First-principles data

Formula, Method, Remark, Result
aqueous equilibrium [VOF3(OH)(H2O)]⁻ ⇌ [VO2F3]²⁻ + H2O + H⁺, PBE0-D3(BJ)/SMD//B3LYP-D4 with no outer waters and a literature proton hydration energy, the same calculation in ωB97M-V/SMD missed its lab check; the method's mean absolute error on like measurements is 4.1 log units, pK_a at 25 °C 6.1
formation of the [Bi(OH)4]⁻ anion by H⁺ release from aqueous [Bi(OH)3(H2O)], ωB97M-V/SMD//B3LYP-D4 with 12 explicit outer waters, this method missed its lab check; the method's mean absolute error on like measurements is 1.6 log units, pK_a at 25 °C 11.4; ΔG° of reaction at 25 °C 65.3 kJ/mol